How well do first-principles methods describe Nd2Fe15Co2 (R-3m)?

Lattice constant a. Calculations give 8.536 Å with DFT (PBE). Experiment gives 8.56 Å (Th2Zn17 type, XRD Rietveld refinement).

Lattice constant c. Calculations give 12.51 Å with DFT (PBE). Measurements give 12.507 Å (Th2Zn17 type, XRD Rietveld refinement).